Calculations on HfSi₃CGe₃ (#160) with GFN1-xTB (tight binding) yield a shear modulus (VRH average) of 32.12 GPa, a Young's modulus (Voigt–Reuss–Hill average) of 85.18 GPa, an elastic stiffness coefficient c11 of 141.3 GPa, an elastic stiffness coefficient c12 of 62.14 GPa and an elastic stiffness coefficient c13 of 46.40 GPa. Calculations on BiSbSSe₂ (#156) with PET-OMAD-S+D3(BJ) (machine-learned potential) yield a shear modulus (VRH average) of 18.37 GPa, a Young's modulus (Voigt–Reuss–Hill average) of 48.54 GPa, an elastic stiffness coefficient c11 of 72.78 GPa, an elastic stiffness coefficient c12 of 34.20 GPa, an elastic stiffness coefficient c13 of 33.16 GPa and an elastic stiffness coefficient c33 of 62.34 GPa. Calculations on Li2Ba2SbAs (P-6m2) with PET-OMat-S+D3(BJ) (machine-learned potential) yield a shear modulus (VRH average) of 26.19 GPa, a Young's modulus (Voigt–Reuss–Hill average) of 62.88 GPa, an elastic stiffness coefficient c11 of 74.17 GPa, an elastic stiffness coefficient c12 of 14.99 GPa, an elastic stiffness coefficient c13 of 22.87 GPa and an elastic stiffness coefficient c33 of 48.61 GPa. With PBEsol+U, we obtain for Au₂HgSiTe₄ (#121) a shear modulus (VRH average) of 15.72 GPa, a Young's modulus (Voigt–Reuss–Hill average) of 43.07 GPa, an elastic stiffness coefficient c11 of 69.38 GPa, an elastic stiffness coefficient c12 of 47.64 GPa, an elastic stiffness coefficient c13 of 49.64 GPa and an elastic stiffness coefficient c33 of 63.04 GPa. With PET-OMat-S (machine-learned potential), we obtain for V₃CrRu₄ (#229) a shear modulus (VRH average) of 77.44 GPa, a Young's modulus (Voigt–Reuss–Hill average) of 206.9 GPa, an ω_max(Γ) of the simulation cell of 254.5 cm^-1, a Poisson's ratio from the Hill-averaged bulk and shear moduli of 0.336, a longitudinal wave velocity of the polycrystalline aggregate of 5.790 km s⁻¹ and a polycrystalline transverse sound velocity of 2.880 km s⁻¹. Calculations on In2AlAs2P (Cm) with PET-OMat-S (machine-learned potential) yield a shear modulus (VRH average) of 31.22 GPa, a Young's modulus (Voigt–Reuss–Hill average) of 79.21 GPa, a Poisson's ratio from the Hill-averaged bulk and shear moduli of 0.269, a calculated Vickers hardness (empirical relation) of 4.715 GPa, a longitudinal wave velocity of the polycrystalline aggregate of 4.632 km s⁻¹ and a polycrystalline transverse sound velocity of 2.606 km s⁻¹. With GGA-PBEsol, we obtain for ordered KMg₀.₅Zn₀.₅As (#115) a shear modulus (VRH average) of 19.67 GPa, a Young's modulus (Voigt–Reuss–Hill average) of 48.21 GPa, an elastic stiffness coefficient c11 of 73.16 GPa, an elastic stiffness coefficient c12 of 12.33 GPa and an elastic stiffness coefficient c13 of 15.78 GPa. Calculations on GaAl4P5 (I-4m2) with PET-OMAD-S (machine-learned potential) yield a shear modulus (VRH average) of 43.16 GPa, a Young's modulus (Voigt–Reuss–Hill average) of 110.2 GPa, an elastic stiffness coefficient c11 of 148.4 GPa, an elastic stiffness coefficient c12 of 34.84 GPa, an elastic stiffness coefficient c13 of 62.58 GPa and an elastic stiffness coefficient c33 of 120.8 GPa. Calculations on RhAsSe (#198) with PET-OMAD-S (machine-learned potential) yield a shear modulus (VRH average) of 76.59 GPa, a Young's modulus (Voigt–Reuss–Hill average) of 193.3 GPa, an elastic stiffness coefficient c11 of 267.7 GPa, an elastic stiffness coefficient c12 of 68.87 GPa, an elastic stiffness coefficient c44 of 64.27 GPa and a Poisson's ratio from the Hill-averaged bulk and shear moduli of 0.262. With MACE-MPA-0 (machine-learned potential), we obtain for Sc₄AlC₂Sb (#187) a shear modulus (VRH average) of 46.56 GPa, a Young's modulus (Voigt–Reuss–Hill average) of 116.3 GPa, an elastic stiffness coefficient c11 of 159.0 GPa, an elastic stiffness coefficient c12 of 59.50 GPa, an elastic stiffness coefficient c13 of 35.51 GPa and an elastic stiffness coefficient c33 of 126.6 GPa. Calculations on Zn₃Sc₂Os (#123) with SevenNet-0 (machine-learned potential) yield a shear modulus (VRH average) of 26.36 GPa, a Young's modulus (Voigt–Reuss–Hill average) of 72.61 GPa, an elastic stiffness coefficient c11 of 125.4 GPa, an elastic stiffness coefficient c12 of 82.47 GPa, an elastic stiffness coefficient c13 of 86.42 GPa and an elastic stiffness coefficient c33 of 128.1 GPa. With PET-OMat-S (machine-learned potential), we obtain for Ba₂FeO₂F₂ (#139) a shear modulus (VRH average) of 35.95 GPa, a Young's modulus (Voigt–Reuss–Hill average) of 92.35 GPa, an elastic stiffness coefficient c11 of 109.9 GPa, an elastic stiffness coefficient c12 of 66.85 GPa, an elastic stiffness coefficient c13 of 43.16 GPa and an elastic stiffness coefficient c33 of 117.9 GPa. Calculations on KBaSb (#194) with LDA yield a shear modulus (VRH average) of 15.94 GPa, a Young's modulus (Voigt–Reuss–Hill average) of 40.17 GPa, an elastic stiffness coefficient c11 of 58.76 GPa, an elastic stiffness coefficient c12 of 32.08 GPa, an elastic stiffness coefficient c13 of 11.97 GPa and an elastic stiffness coefficient c33 of 36.80 GPa. Calculations on Pt₄Pd₆LiCu (#139) with SevenNet-0 (machine-learned potential) yield a shear modulus (VRH average) of 53.74 GPa, a Young's modulus (Voigt–Reuss–Hill average) of 146.4 GPa, an ω_max(Γ) of the simulation cell of 366.8 cm^-1, a mixing enthalpy with respect to P4/mmm Pt₂Pd₃Cu and P4/mmm Pt₂Pd₃Li of -0.291 meV per atom, a Poisson's ratio from the Hill-averaged bulk and shear moduli of 0.362 and a longitudinal wave velocity of the polycrystalline aggregate of 4.218 km s⁻¹. Calculations on Ba4BiAs3O10 (P1) with SevenNet-0+D3(BJ) (machine-learned potential) yield a shear modulus (VRH average) of 18.70 GPa, a Young's modulus (Voigt–Reuss–Hill average) of 48.33 GPa, a Poisson's ratio from the Hill-averaged bulk and shear moduli of 0.292, a longitudinal wave velocity of the polycrystalline aggregate of 3.291 km s⁻¹, a polycrystalline transverse sound velocity of 1.784 km s⁻¹ and a Debye temperature from elastic constants of 226.4 K. With MACE-MPA-0 (machine-learned potential), we obtain for Nb₄TiMo (#164) a shear modulus (VRH average) of 23.36 GPa, a Young's modulus (Voigt–Reuss–Hill average) of 67.01 GPa, an elastic stiffness coefficient c11 of 209.0 GPa, an elastic stiffness coefficient c12 of 155.7 GPa, an elastic stiffness coefficient c13 of 148.6 GPa and an elastic stiffness coefficient c33 of 204.5 GPa.